First-principles data

crystal & symmetry & system & functional & remark & result \\
\hline
SiC & P63mc & N on Si's site at the single Shockley stacking fault (3,1) on (0001), 4H polytype, Zhdanov numbers counted towards the Si face, charge +1 & HSE06 on r2SCAN geometries (VASP) & not checked against measurements; uncertain by about 0.005 eV from the potential step across the fault & energy change on moving the guest from a bulk cubic site on its lower-energy side of the polar fault to the site nearest the fault plane (negative if bound) 0.074 eV; energy change on moving the guest from a bulk cubic site on its lower-energy side of the polar fault to the lowest-energy site near the fault (negative if bound) -0.013 eV \\
beryllium–argon neutral-atom pair in isolation & - & for the lowest-energy unrestricted determinant found & scalar-relativistic r2SCAN & - & twice the total spin projection (2S_z) at 2.2 Å 0.00; twice the total spin projection (2S_z) at 2.4 Å 0.00; twice the total spin projection (2S_z) at 2.6 Å 0.00; twice the total spin projection (2S_z) at 2.8 Å 0.00; twice the total spin projection (2S_z) at 3 Å 0.00; twice the total spin projection (2S_z) at 3.25 Å 0.00 \\
AlN(0001), with NH2 on three in four of the top Al atoms and NH3 on the rest & - & reaction N-H* + RuO4 → N-RuO3(OH)*, 1.00 nm² cell & rev-vdW-DF2//r2SCAN+rVV10 & not checked against measurements; the polar slab has an unscreened field & energy of the adsorbed products relative to the separated reactants 1.04 eV \\
SiO$_{2}$ on (001)-oriented Si (structure model 2) & - & Si dangling bond (backed by three Si, a centre of the Pb family) near the interface, 1.1 Å from interface 1 on the Si side & HSE06 & one site in one model & total spin magnetic moment (q = 0) 1 Bohr magnetons; nearest-neighbor distance of the Si atom, to Si, charge state 0 2.343 Å; q$_{IAO}$(Si), charge state 0 -0.10 e; Hirshfeld spin population of the most spin-polarized atom, Si, charge state 0 0.57 Bohr magnetons \\
carbon-doped tetragonal-phase Hf$_{0.5}$Zr$_{0.5}$O$_{2}$ (P42/nmc), doping level 6.25% of cation sites & - & fully relaxed Hf$_{15}$Zr$_{15}$C$_{2}$O$_{64}$ supercell, one special quasi-random structure & r2SCAN & the same calculation in r2SCAN+rVV10 missed its lab check; the tetragonal cell is distorted, and is tetragonal only on average & total energy difference with respect to the polar Pca2_1 polymorph 15.0 meV per formula unit \\
bare Ru(0001) & - & (diisopropylamino)silane adsorbed on a full inhibitor layer of aniline (bound by aniline → C6H6N* + ½ H2; 1.9 per nm²), less one molecule per cell,, 1.57 nm² cell & r2SCAN+rVV10 & not checked against measurements & non-dissociative adsorption energy (negative if bound) -3.83 eV \\
low quartz (silicon dioxide) & - & pair made of a nitrogen substitutional on oxygen and an arsenic substitutional on silicon, charge +1, C1 symmetry, local vibrational mode: the only one, an asymmetric Si-N-As stretch, in a phonon gap & r2SCAN & its lab check passed, but had no case like this & mode frequency (harmonic) 943 cm⁻¹; harmonic vibrational frequency with the defect's ¹⁴N replaced by ¹⁵N 919 cm⁻¹ \\
2nd intermediate of Ge-O scission in GeO$_{2}$ wet etching (etchant HCl, water solvent, cluster model GeCl$_{3}$-OGeH$_{3}$) & - & 3 further explicit waters, etchant at 1 mol/L, its parts already together, associative path; at this point: adduct & B3LYP-D4/C-PCM & - & Ge-O bond distance (bond to the leaving group) 2.013 Å \\